{"compound": "copper zirconium tungsten nitride (CuZr24W7N48)", "space_group": "Cm", "method": "DFT (r2SCAN)", "total magnetic moment per atom [μB/atom]": 0.00}
{"compound": "strontium nickel antimonide (SrNi10Sb6)", "space_group": "Pnma", "method": "DFT (r2SCAN)", "enthalpy of formation [eV/atom]": -0.23}
{"compound": "Zn3SeS2", "space_group": "Cc", "system": "substitutional Hg impurity at the Zn site (Hg_Zn)", "method": "the study of a defect (r2SCAN, against HSE06's band edges)", "ΔE_f of the defect at midgap under optimal growth conditions for its formation [eV]": 0.41}
{"compound": "Pb6GeO8", "space_group": "F-43m", "method": "HSE06 with spin-orbit coupling where it matters, at 300 K", "electron density-of-states effective mass (HSE06) [m0]": 1.33}